Simulation summary

Within r2SCAN+rVV10, Y3InS in Cmcm is found to have an electrons per atom (filled shells, S 3p) of 4.5 and a band centre from the Fermi level (filled shells, S 3p) of -5.21 eV.

LaNiPdSn2 in P4/nmm was studied in DFT (r2SCAN), where its electrons per atom (filled shells, La 5d) equals 2.1, its band centre from the Fermi level (filled shells, La 5d) equals -2.26 eV, its electrons per atom (filled shells, La 4f) equals 0.2, its band centre from the Fermi level (filled shells, La 4f) equals -1.65 eV, its electrons per atom (filled shells, Ni 3d) equals 8.9 and its band centre from the Fermi level (filled shells, Ni 3d) equals -1.62 eV.

Within DFT (r2SCAN), BiScO3 in R-3 is found to have an electrons per atom (filled shells, Bi 6s) of 1.8, a band centre from the valence band top (filled shells, Bi 6s) of -8.48 eV, an electrons per atom (filled shells, Bi 6p) of 1.3, a band centre from the valence band top (filled shells, Bi 6p) of -4.15 eV, an electrons per atom (filled shells, Sc 3d) of 1.2 and a band centre from the valence band top (filled shells, Sc 3d) of -3.12 eV.

Within DFT (r2SCAN), CaAl3(BO3)4 in R32 is found to have an electrons per atom (filled shells, Al 3p) of 0.7, a band centre from the valence band top (filled shells, Al 3p) of -4.58 eV, an electrons per atom (filled shells, B 2p) of 1.0, a band centre from the valence band top (filled shells, B 2p) of -4.63 eV, an electrons per atom (filled shells, O 2p) of 5.0 and a band centre from the valence band top (filled shells, O 2p) of -2.93 eV.

Mg2Ga5 in I4/mmm was studied in DFT (r2SCAN), where its electrons per atom (filled shells, Ga 4s) equals 1.2, its band centre from the Fermi level (filled shells, Ga 4s) equals -6.55 eV, its electrons per atom (filled shells, Ga 4p) equals 2.4 and its band centre from the Fermi level (filled shells, Ga 4p) equals -3.44 eV.

SrPdZn6 in P4/mmm was studied in DFT (r2SCAN), where its electrons per atom (filled shells, Pd 4d) equals 9.6, its band centre from the Fermi level (filled shells, Pd 4d) equals -3.28 eV, its electrons per atom (filled shells, Zn 3d) equals 10 and its band centre from the Fermi level (filled shells, Zn 3d) equals -7.39 eV.

Within DFT (r2SCAN), W5Mo6Al in Immm is found to have an electrons per atom (filled shells, W 5d) of 4.8, a band centre from the Fermi level (filled shells, W 5d) of -2.91 eV, an electrons per atom (filled shells, Mo 4d) of 5.3, a band centre from the Fermi level (filled shells, Mo 4d) of -2.76 eV, an electrons per atom (filled shells, Al 3p) of 2.3 and a band centre from the Fermi level (filled shells, Al 3p) of -3.29 eV.

Sr2Zn2O2TeSe in P3m1 was studied in DFT (r2SCAN), where its electrons per atom (filled shells, Zn 3d) equals 10, its band centre from the valence band top (filled shells, Zn 3d) equals -6.75 eV, its electrons per atom (filled shells, O 2p) equals 5.4, its band centre from the valence band top (filled shells, O 2p) equals -2.59 eV, its electrons per atom (filled shells, Te 5s) equals 1.9 and its band centre from the valence band top (filled shells, Te 5s) equals -11.11 eV.

BaFe(BO3)2 in P-1 was studied in r2SCAN+U, where its electrons per atom (filled shells, O 2p) equals 5.0 and its band centre from the valence band top (filled shells, O 2p) equals -2.86 eV.

C15H20O3 in P-1 was studied in r2SCAN+rVV10, where its electrons per atom (filled shells, C 2p) equals 2.9, its band centre from the valence band top (filled shells, C 2p) equals -4.41 eV, its electrons per atom (filled shells, H 1s) equals 0.7, its band centre from the valence band top (filled shells, H 1s) equals -4.92 eV, its electrons per atom (filled shells, O 2p) equals 4.6 and its band centre from the valence band top (filled shells, O 2p) equals -3.76 eV.

Within DFT (r2SCAN), CsRbPdF4 in Pmmm is found to have an electrons per atom (filled shells, Cs 5p) of 6.0, a band centre from the valence band top (filled shells, Cs 5p) of -6.90 eV, an electrons per atom (filled shells, Rb 4p) of 6.0, a band centre from the valence band top (filled shells, Rb 4p) of -9.26 eV, an electrons per atom (filled shells, Pd 4d) of 8.4 and a band centre from the valence band top (filled shells, Pd 4d) of -1.50 eV.

Within r2SCAN+rVV10, silver(I) telluride (Ag2Te) in P4212 is found to have an electrons per atom (filled shells, Ag 4d) of 9.9, a band centre from the Fermi level (filled shells, Ag 4d) of -4.47 eV, an electrons per atom (filled shells, Te 5s) of 1.9, a band centre from the Fermi level (filled shells, Te 5s) of -11.34 eV, an electrons per atom (filled shells, Te 5p) of 4.6 and a band centre from the Fermi level (filled shells, Te 5p) of -2.74 eV.

Within DFT (r2SCAN), ScPd8Cu2 in C2/m is found to have an electrons per atom (filled shells, Sc 3d) of 1.6, a band centre from the Fermi level (filled shells, Sc 3d) of -2.73 eV, an electrons per atom (filled shells, Pd 4d) of 9.4, a band centre from the Fermi level (filled shells, Pd 4d) of -2.59 eV, an electrons per atom (filled shells, Cu 3d) of 9.8 and a band centre from the Fermi level (filled shells, Cu 3d) of -2.05 eV.

Within DFT (r2SCAN), La6Ir2In in C2/m is found to have an electrons per atom (filled shells, La 5d) of 2.2, a band centre from the Fermi level (filled shells, La 5d) of -1.74 eV, an electrons per atom (filled shells, La 4f) of 0.2, a band centre from the Fermi level (filled shells, La 4f) of -1.61 eV, an electrons per atom (filled shells, Ir 5d) of 7.9 and a band centre from the Fermi level (filled shells, Ir 5d) of -2.73 eV.

Mg2GaGe in P21/m was studied in DFT (r2SCAN), where its electrons per atom (filled shells, Ge 4p) equals 3.7 and its band centre from the Fermi level (filled shells, Ge 4p) equals -3.33 eV.

BaCd2(AsO4)2 in R-3 was studied in DFT (r2SCAN), where its electrons per atom (filled shells, As 4p) equals 1.2, its band centre from the valence band top (filled shells, As 4p) equals -4.31 eV, its electrons per atom (filled shells, O 2p) equals 5.1 and its band centre from the valence band top (filled shells, O 2p) equals -2.19 eV.